[r2SCAN ΔSCF on r2SCAN+rVV10 geometries] bare monoclinic HfO2(001), surface Hf atom (bonded to 4 O, and to 2 C of the adsorbate; 0.8 Å below the adsorbate-free surface's top heavy atom) beside intact adsorbed RuCp2, coverage 0.95 per nm² (remark: its lab check passed, but had no case like this; the surface is metastable, as it has a lower form; a bond of the surface opens; less sure for a transition metal in a compound): initial-state term of ΔEB(Hf 4f7/2) relative to the substrate line = 0.13 eV
[r2SCAN ΔSCF on r2SCAN+rVV10 geometries] diamond(111), with one H on each top C atom, Hf atom (in C6H18HfN3; bonded to 3 N, and to C of the surface) of the adsorbed product of the step C-H* + Hf(NMe2)4 → C-Hf(NMe2)3* + HNMe2, coverage 1.14 per nm² (remark: not checked against measurements; the product may have lower forms; less sure for a transition metal in a compound): initial-state Hf 4f7/2 binding-energy shift with respect to Hf bonded to 4 N in the gas-phase Hf(NMe2)4 molecule = 0.99 eV